{"compound": "rhombohedral KLaTe4Th2", "space_group": "R-3m, No. 166", "method": "DFT (PBEsol)", "atomic volume [Å³ per atom]": 33.3}
{"compound": "triclinic ordered Cs0.5Rb0.5Zn4SbTe3O16", "space_group": "P-1, No. 2", "method": "DFT (r2SCAN)", "atomic volume [Å³ per atom]": 13.5}